Relaxed structures from a DFT study of the aqueous equilibrium [Hf(OH)6]²⁻ + C2H5NO2 ⇌ [Hf(C2H3NO2)(OH)4]²⁻ + 2 H2O; ligand, in any protonation state: acetohydroxamate

They can include metastable forms and fragments. Learned potentials proposed many of the starting structures.

A dissolved species (2 C, 9 H, 1 Hf, 1 N and 7 O atoms, charge -2, singlet), relaxed in B3LYP-D4 in a continuum of water:
20
pbc="F F F"
Hf 0.504 0.12 1.844
C -1.155 -0.093 -3.36
C -0.744 -0.983 -2.211
O -0.684 -2.232 -2.333
N -0.457 -0.352 -1.075
O -0.076 -1.01 0.053
H -2.163 -0.384 -3.697
H -1.16 0.973 -3.092
H -0.463 -0.251 -4.202
O 0.01 1.812 0.652
O 0.629 -1.804 2.639
O 1.255 1.044 3.546
O -1.46 0.319 2.558
O 2.48 0.228 1.099
H -0.5 0.668 -0.967
H 0.766 2.249 0.236
H 0.349 -2.58 2.137
H 2.203 1.219 3.615
H -1.956 1.127 2.369
H 2.623 -0.07 0.19

A dissolved species (2 C, 7 H, 1 Hf, 1 N and 6 O atoms, charge -2, singlet), relaxed in B3LYP-D4 in a continuum of water:
17
pbc="F F F"
Hf -0.412 -1.329 -0.079
C 1.06 2.859 0.121
C 0.246 1.598 0.147
O 0.844 0.463 -0.156
N -1.014 1.648 0.464
O -1.591 0.365 0.425
H 0.452 3.733 0.391
H 1.484 3.014 -0.885
H 1.906 2.779 0.823
O -2.067 -2.582 -0.054
O 1.294 -2.486 -0.422
O -0.685 -1.207 -2.168
O -0.053 -1.733 1.961
H -2.644 -2.616 -0.83
H 1.885 -2.66 0.323
H -0.119 -0.601 -2.664
H -0.587 -1.245 2.602

A dissolved species (2 C, 9 H, 1 Hf, 1 N and 7 O atoms, charge -2, singlet), relaxed in B3LYP-D4 in a continuum of water:
20
pbc="F F F"
Hf 1.19 0.249 0.768
C -2.716 -0.624 -1.53
C -1.378 -0.185 -1.024
O -0.974 -0.452 0.152
N -0.574 0.501 -1.812
O 0.632 0.899 -1.342
H -2.888 -0.304 -2.567
H -3.502 -0.205 -0.883
H -2.782 -1.722 -1.472
O 0.385 -0.927 2.388
O 1.817 -1.498 -0.264
O 2.714 1.565 0.053
O 2.766 0.122 2.194
O 0.171 1.948 1.526
H 2.195 -2.198 0.285
H -0.514 -1.217 2.181
H 2.455 1.943 -0.798
H -0.66 1.794 1.994
H 2.473 -0.445 2.92
H -0.813 0.758 -2.769

A dissolved species (2 C, 7 H, 1 Hf, 1 N and 6 O atoms, charge -2, singlet), relaxed in B3LYP-D4 in a continuum of water:
17
pbc="F F F"
Hf -0.411 -0.671 -1.092
C 0.605 1.565 2.615
C 0.14 0.563 1.599
O 0.288 0.854 0.322
N -0.393 -0.557 1.992
O -0.756 -1.35 0.888
H 1.683 1.761 2.488
H 0.425 1.21 3.639
H 0.079 2.524 2.469
O -0.991 -2.487 -1.912
O 1.57 -1.38 -1.26
O -0.017 0.69 -2.643
O -2.379 0.039 -1.227
H 2.281 -0.807 -0.944
H 0.902 0.741 -2.939
H -2.682 0.507 -2.016
H -0.344 -3.202 -1.98

A dissolved species (2 C, 7 H, 1 Hf, 1 N and 6 O atoms, charge -2, singlet), relaxed in B3LYP-D4 in a continuum of water:
17
pbc="F F F"
Hf 1.172 -0.031 -0.433
C -2.957 0.088 1.222
C -1.471 0.061 1.012
O -1.015 0.012 -0.222
N -0.673 0.086 2.039
O 0.672 0.055 1.622
H -3.42 -0.807 0.775
H -3.394 0.967 0.719
H -3.21 0.126 2.291
O 0.943 -0.119 -2.517
O 3.217 -0.039 -0.019
O 1.235 -2.128 -0.424
O 1.228 2.052 -0.671
H 0.761 -0.982 -2.913
H 3.643 0.82 0.106
H 1.59 -2.63 -1.169
H 1.678 2.468 -1.419

A dissolved species (2 C, 9 H, 1 Hf, 1 N and 7 O atoms, charge -2, singlet), relaxed in B3LYP-D4 in a continuum of water:
20
pbc="F F F"
Hf 0.587 -0.698 1.277
C 0.047 1.391 -2.478
C -1.312 0.953 -1.996
O -2.287 0.788 -2.773
N -1.446 0.739 -0.683
O -0.452 0.941 0.227
H 0.808 0.641 -2.215
H 0.021 1.528 -3.566
H 0.342 2.334 -1.992
O -1.223 -1.16 2.282
O 0.942 0.804 2.682
O 1.563 -2.22 2.317
O 2.409 -0.295 0.289
O 0.029 -1.881 -0.346
H -2.357 0.461 -0.313
H -1.717 -1.928 1.965
H 0.573 1.692 2.599
H 1.046 -2.723 2.96
H 3.065 0.243 0.752
H -0.638 -1.607 -0.989

A dissolved species (2 C, 7 H, 1 Hf, 1 N and 6 O atoms, charge -2, singlet), relaxed in B3LYP-D4 in a continuum of water:
17
pbc="F F F"
Hf -0.654 -0.511 -1.008
C 1.261 1.24 2.606
C 0.745 0.946 1.228
O 0.062 -0.164 1.039
N 0.977 1.783 0.259
O 0.409 1.32 -0.944
H 0.422 1.295 3.32
H 1.923 0.426 2.943
H 1.816 2.188 2.633
O 1.099 -1.601 -1.428
O -1.015 -0.326 -3.053
O -2.547 0.35 -0.684
O -1.571 -2.258 -0.322
H 1.056 -2.425 -1.931
H -0.285 -0.534 -3.652
H -2.688 1.258 -0.983
H -1.01 -2.987 -0.025

A dissolved species (2 C, 9 H, 1 Hf, 1 N and 7 O atoms, charge -2, singlet), relaxed in B3LYP-D4 in a continuum of water:
20
pbc="F F F"
Hf 0.347 1.531 -0.275
C 0.232 -2.772 0.273
C -1.128 -2.232 0.628
O -1.924 -2.843 1.387
N -1.466 -1.053 0.097
O -0.681 -0.356 -0.774
H 1.019 -2.059 0.561
H 0.314 -2.919 -0.816
H 0.39 -3.729 0.787
O -1.504 2.554 -0.25
O 1.265 3.356 0.154
O 0.393 1.711 -2.352
O 2.238 0.578 -0.27
O 0.118 0.944 1.711
H -2.391 -0.664 0.293
H -1.87 2.801 0.609
H 2.222 3.345 0.291
H 0.036 1.041 -2.949
H 2.758 0.611 -1.085
H -0.368 0.154 1.98

A dissolved species with 12 outer waters (2 C, 31 H, 1 Hf, 1 N and 18 O atoms, charge -2, singlet), relaxed in B3LYP-D4 in a continuum of water:
53
pbc="F F F"
Hf 0.183 0.396 -0.575
C 0.615 2.852 3.123
C 0.331 1.794 2.103
O 0.682 1.999 0.859
N -0.252 0.683 2.468
O -0.425 -0.173 1.37
H 1.699 3.043 3.169
H 0.259 2.551 4.117
H 0.125 3.794 2.83
O -0.443 -1.434 -1.366
O 2.117 -0.477 -0.185
O 1.067 1.453 -2.122
O -1.654 1.23 -0.993
H 2.284 -0.568 0.773
H 2.031 1.534 -2.171
H -1.954 1.685 -1.803
H 0.189 -2.17 -1.277
O 2.242 -1.016 2.772
H 1.466 -0.44 2.908
H 1.855 -1.897 2.553
O 3.981 1.057 -1.252
H 4.862 0.67 -1.15
H 3.341 0.408 -0.826
O -0.287 1.119 -4.441
H 0.273 1.25 -3.629
H -0.647 0.207 -4.332
O 1.85 -3.068 -0.655
H 2.592 -3.462 -1.138
H 2.073 -2.095 -0.536
O -1.472 -2.479 2.09
H -1.062 -1.593 1.857
H -2.034 -2.65 1.305
O 3.113 3.237 0.301
H 2.234 2.865 0.537
H 3.52 2.527 -0.243
O 1.132 -3.474 2.009
H 1.398 -3.441 1.063
H 0.175 -3.235 2.01
O -2.819 -0.001 3.29
H -1.902 0.36 3.179
H -2.689 -0.955 3.147
O -2.4 2.529 -3.443
H -3.217 2.156 -3.807
H -1.668 2.041 -3.902
O -1.306 -1.424 -3.901
H -2.274 -1.41 -3.86
H -1.01 -1.447 -2.947
O -2.875 -2.285 -0.39
H -3.264 -1.437 -0.075
H -2.007 -2.006 -0.778
O -3.692 0.266 0.516
H -2.945 0.674 -0.002
H -3.392 0.257 1.449

A dissolved species with 12 outer waters (2 C, 31 H, 1 Hf, 1 N and 18 O atoms, charge -2, singlet), relaxed in B3LYP-D4 in a continuum of water:
53
pbc="F F F"
Hf 0.859 -0.071 -0.797
C 1.817 1.93 3.065
C 1.448 0.963 1.982
O 1.568 1.34 0.731
N 1.003 -0.218 2.299
O 0.693 -0.968 1.147
H 2.874 2.224 2.962
H 1.659 1.492 4.06
H 1.208 2.843 2.969
O 0.209 -1.81 -1.676
O 2.893 -0.652 -1.047
O 1.122 1.324 -2.312
O -1.11 0.671 -0.65
H 3.416 -0.648 -0.232
H 2.028 1.592 -2.536
H -1.331 1.404 -1.254
H 0.83 -2.559 -1.675
O -3.965 -1.81 -2.863
H -4.525 -1.122 -3.251
H -3.745 -1.48 -1.952
O 2.704 -3.404 -1.237
H 2.412 -3.548 -0.309
H 2.86 -2.426 -1.259
O -2.089 1.583 1.749
H -1.676 1.251 0.91
H -1.842 0.922 2.434
O -4.648 0.812 1.181
H -5.027 0.415 1.98
H -3.757 1.151 1.46
O -1.338 -1.695 -3.925
H -2.259 -1.736 -3.589
H -0.774 -1.743 -3.112
O 3.368 3.212 -0.053
H 2.871 3.993 -0.338
H 2.679 2.579 0.276
O -1.402 -0.424 3.64
H -1.722 -1.153 3.067
H -0.454 -0.34 3.351
O 1.758 -3.425 1.419
H 1.377 -2.508 1.35
H 2.493 -3.345 2.045
O -3.19 -0.982 -0.407
H -2.412 -0.366 -0.547
H -3.827 -0.441 0.113
O -1.027 2.851 -2.657
H -0.903 3.67 -2.156
H -0.154 2.37 -2.584
O 4.116 1.534 -2.209
H 3.744 0.696 -1.835
H 3.939 2.193 -1.502
O -1.68 -2.325 1.542
H -0.812 -1.887 1.362
H -2.281 -1.93 0.87

A dissolved species with 12 outer waters (2 C, 33 H, 1 Hf, 1 N and 19 O atoms, charge -2, singlet), relaxed in B3LYP-D4 in a continuum of water:
56
pbc="F F F"
Hf -0.156 0.204 0.592
C -0.639 -0.85 -4.527
C -0.536 -1.182 -3.062
O 0.287 -2.031 -2.637
N -1.359 -0.508 -2.258
O -1.414 -0.703 -0.915
H -0.86 -1.773 -5.085
H -1.413 -0.101 -4.74
H 0.336 -0.473 -4.87
O -0.742 2.011 -0.392
O 0.131 -1.642 1.572
O 1.137 1.334 1.777
O -1.839 0.364 1.856
O 1.471 -0.255 -0.662
H -2.01 0.181 -2.631
H -0.349 2.798 0.012
H -0.619 -1.967 2.095
H 1.983 1.623 1.406
H -2.511 0.992 1.534
H 1.291 -0.99 -1.276
O -2.555 -3.073 -0.235
H -2.257 -2.171 -0.516
H -1.703 -3.556 -0.224
O 2.149 1.517 -2.585
H 1.919 0.895 -1.841
H 1.288 1.928 -2.823
O 3.735 -0.871 0.753
H 2.935 -0.641 0.215
H 3.356 -1.232 1.584
O 3.065 -0.031 -4.637
H 2.737 0.537 -3.893
H 4.018 0.136 -4.671
O 2.379 -1.904 3.03
H 1.544 -1.882 2.485
H 2.253 -1.14 3.629
O 0.276 -3.618 -0.328
H 0.265 -3.077 -1.149
H 0.287 -2.934 0.389
O -3.366 2.282 0.179
H -2.406 2.244 -0.086
H -3.484 3.164 0.561
O -1.325 1.013 4.448
H -0.379 0.776 4.546
H -1.54 0.742 3.517
O -0.432 2.548 -2.99
H -0.458 3.513 -3.065
H -0.604 2.358 -2.023
O -0.26 3.36 3.065
H 0.282 2.725 2.541
H -0.753 2.76 3.659
O -2.792 -2.115 2.437
H -2.781 -2.538 1.551
H -2.529 -1.177 2.247
O 1.491 0.476 4.296
H 2.039 1.115 4.775
H 1.415 0.836 3.368

A dissolved species with 12 outer waters (2 C, 33 H, 1 Hf, 1 N and 19 O atoms, charge -2, singlet), relaxed in B3LYP-D4 in a continuum of water:
56
pbc="F F F"
Hf 0.56 0.658 0.35
C -1.887 -0.04 -4.437
C -1.132 -0.707 -3.319
O -1.222 -1.947 -3.103
N -0.36 0.077 -2.576
O 0.353 -0.417 -1.537
H -2.965 -0.2 -4.285
H -1.684 1.038 -4.494
H -1.609 -0.513 -5.391
O 0.214 2.363 -0.839
O 0.651 -1.328 1.049
O 0.996 1.593 2.171
O -1.483 0.711 0.76
O 2.651 0.808 -0.043
H -0.336 1.093 -2.686
H 1.024 2.813 -1.137
H 0.101 -1.955 0.534
H 1.942 1.728 2.365
H -1.99 1.524 0.632
H 3.01 0.135 -0.644
O 3.938 1.584 2.155
H 4.316 2.455 1.962
H 3.567 1.267 1.283
O -1.686 3.979 0.001
H -1.678 4.793 -0.524
H -0.955 3.404 -0.384
O -0.054 -1.808 3.607
H 0.228 -1.642 2.665
H -0.098 -0.906 4.001
O -3.025 -1.496 0.816
H -2.944 -1.852 1.73
H -2.483 -0.659 0.816
O -0.204 0.837 4.437
H 0.379 1.096 5.166
H 0.258 1.157 3.61
O 3.05 3.183 -1.256
H 2.975 2.286 -0.826
H 3.359 3.001 -2.156
O -1.133 -3.024 -0.499
H -1.869 -2.532 -0.06
H -1.082 -2.628 -1.397
O -0.352 3.989 2.49
H 0.146 3.144 2.381
H -0.856 4.075 1.651
O -2.96 -3.478 -4.516
H -3.833 -3.288 -4.142
H -2.34 -2.892 -4.011
O 3.001 -2.559 0.681
H 2.132 -2.104 0.878
H 2.831 -3.5 0.837
O -2.649 -2.537 3.388
H -1.685 -2.31 3.494
H -2.678 -3.505 3.366
O 2.769 -1.649 -1.988
H 2.909 -2.072 -1.112
H 1.873 -1.242 -1.91
